CaBeP (space group P6_3/mmc, No. 194) | r²SCAN | nearest neighbours (Be–P): 2.14 Å | nearest neighbours (Ca–Be): 3.03 Å
Sr2ScAu3Sn4 (space group P-4m2, No. 115) | r²SCAN | states at the Fermi level per eV per atom of its element (Sr 4d): 0.18 | states at the Fermi level per eV per atom of its element (Sc 3d): 0.73 | states at the Fermi level per eV per atom of its element (Au 5d): 0.11 | states at the Fermi level per eV per atom of its element (Sn 5s): 0.050 | states at the Fermi level per eV per atom of its element (Sn 5p): 0.39